formula & method & remark & result \\
\hline
CH$_{3}$C(O)CHCCH$_{2}$* dissociation to CH$_{3}$C(O)CHCCH* + H* on the IrAl(110) surface exposing both Al and Ir & RPBE//rev-vdW-DF2 & - & activation energy from the adsorbed reactant 0.64 eV; E$_{TS}$ − E(gas-phase reactant) -0.93 eV \\
C$_{2}$H$_{5}$* dissociation to CH$_{3}$CH* + H* on the CoSi$_{2}$(110) surface exposing both Co and Si & optB88-vdW//rev-vdW-DF2 & the same calculation in rev-vdW-DF2 missed its lab check & activation energy from the adsorbed reactant 0.65 eV \\
dissociation step Mo(NH$_{2}$)F$_{3}$(ad) → MoF$_{3}$(ad) + NH$_{2}$(ad) on β-Mo$_{2}$N(001) with mixed Mo/N termination & RPBE//rev-vdW-DF2 & - & activation energy from the adsorbed reactant 1.04 eV \\
PO(a) → O(a) + P(a) dissociation step on the Mo(321) facet & optB88-vdW//rev-vdW-DF2 & the same calculation in rev-vdW-DF2 missed its lab check & activation energy from the adsorbed reactant 0.01 eV \\
chlorine transfer from adsorbed SiCl$_{3}$OCH(CH$_{2}$N(CH$_{3}$)$_{2}$)(CH$_{3}$) to the Si-terminated (111) face of NiSi$_{2}$ (forming SiCl$_{2}$OCH(CH$_{2}$N(CH$_{3}$)$_{2}$)(CH$_{3}$)* + Cl*) & RPBE//rev-vdW-DF2 & the reactant is unbound in this method, so this means little & activation energy from the adsorbed reactant 1.13 eV \\
CH$_{2}$CH* → CH$_{2}$* + CH* on the Si-terminated ZrSi$_{2}$(021) surface (c < a < b) & r2SCAN+rVV10//rev-vdW-DF2 & the same calculation in rev-vdW-DF2 missed its lab check & activation energy from the adsorbed reactant 1.00 eV \\
the reaction Al(CH3CH(CH2)CH3)Cl* → AlCl* + CH3CH(CH2)CH3* on Al/Sc-terminated Al3Sc(111) & rev-vdW-DF2 & this method missed its lab check & activation energy from the adsorbed reactant 1.17 eV \\
SiHF_ad → SiF_ad + H_ad on TiSi$_{2}$(021) (C49 phase, Si termination, axes b > c > a) & r2SCAN+rVV10//rev-vdW-DF2 & the same calculation in rev-vdW-DF2 missed its lab check & activation energy from the adsorbed reactant 0.34 eV \\